First-principles data

crystal  symmetry  system  functional  d_min(Cl-Cu) [Å]  offset Δr(Cl) from the lattice site [Å]
Cu (copper)  Fm-3m  pair of substitutional W and Cl atoms on the Cu sublattice, 108-site supercell, 3.96 Å apart, on lattice sites 3.57 Å apart, sharing no host neighbours  r2SCAN meta-GGA  2.41  0.36